Crystal & Symmetry & Functional & Remark & Heat of formation [eV per atom] \\
\hline
Ti3S4Se2 & P3m1, #156 & r2SCAN & doubtful: it includes the strain energy of another functional's geometry & -1.5 \\
Ti4VMo3C4 & R3m, #160 & vdW-DF-C09 & doubtful: it includes the strain energy of another functional's geometry & -0.5 \\
KAgH2F4 & I422 & PBEsol & - & -1.8 \\
Zr2WN & P63/mmc, #194 & PBEsol & - & -0.7 \\
SrNiAuAg & R3m, #160 & OFR2 & - & -0.2 \\
BaLa & P-6m2, #187 & GAM & - & 0.2 \\
SrSiN2 & I-42d, #122 & RPA@r²SCAN & - & -1.3 \\
V4Pt & R-3m & PBEsol & - & -0.3 \\